Calculated properties

Q: What does LDA give for NbSn2Se2S4 (C2/m) (remark: doubtful: it includes the strain energy of another functional's geometry)?
A: The E_mix (ref. NbSn2S6 and NbSn2Se6, both C2/m) is 9.770 meV/atom.